DFT results

r2SCAN gives Pb1 Si1 Sn1 Sr2 (space group Pm) (+2.4% (010) biaxial strain) a d_max from Pb to its first coordination shell of 2.736 angstrom and a strain along the (010) plane normal of -1.191 %.